Simulation summary

Calculations on Mg- and Ta-codoped o-Hf0.5Zr0.5O2 (Pca2₁), Mg at 6.25% and Ta at 12.5% of the cation sublattice (stress-free, one quasi-random Hf13Zr13Ta4Mg2O64 cell) with r2SCAN+rVV10 yield an effective coordination number (ECN) of Mg of 6.2, a mean bond length around Mg of 2.146 Å, an effective coordination number (ECN) of O of 3.3 and a mean bond length around O of 2.118 Å.
Calculations on monoclinic P21/c Hf0.5Zr0.5O2 with 3.12% Mg substitution on the cation sublattice and, on the O sublattice, 1.56% charge-compensating plus 1.56% uncompensated vacancies (stress-free, one quasi-random Zr16Hf15MgO62 cell) with r2SCAN+rVV10 yield an effective coordination number (ECN) of Mg of 5.8, a mean bond length around Mg of 2.122 Å, an effective coordination number (ECN) of Hf of 6.6, a mean bond length around Hf of 2.121 Å, an effective coordination number (ECN) of Zr of 6.5 and a mean bond length around Zr of 2.136 Å.